Calculated properties

compound  space group  theory  remark  result
CrN4NbTi2  I-4m2, #119  r2SCAN  -  calculated energy band gap 0.00 eV
C5H5NO  P4_12_12, #92  MS1  doubtful  average electron effective mass 6.18 m0